DFT results

We ran HSE06 hybrid DFT on Cu2S (P21) and found that its calculated band gap is 1.21 eV. Measurements on Cu2S (P21/c) find a band gap of 1.2 eV (indirect).